Q: What does r2SCAN on HSE06 geometries give for a Zn_In center in bixbyite indium(III) oxide (charge 0, spin 1/2, on the In site with 6 O at a mean 2.19 Å, about C2 symmetry, nucleus: In with 6 O at 2.17 to 2.22 Å, 4.69 Å from the atom with the most spin, mean of 2 alike) (remark: a lower, rearranged state exists)?
A: The quadrupole coupling eQVzz/h of ¹¹⁵In is 146 MHz and the net spin on the atom (in its Voronoi cell) is 0.000 electrons.

Task: estimate the r2SCAN on HSE06 geometries result for a Zn_In center in IGZO (space group #10) (Ga and Zn ordered in rows, charge +1, spin 1, on the In site with 6 O at a mean 2.19 Å, about Cs symmetry, nucleus: In with 6 O at 2.16 to 2.23 Å, 3.86 Å from the atom with the most spin, mean of 2 alike).
Answer: quadrupole coupling eQVzz/h of ¹¹⁵In 141 MHz and net spin on the atom (in its Voronoi cell) -0.002 electrons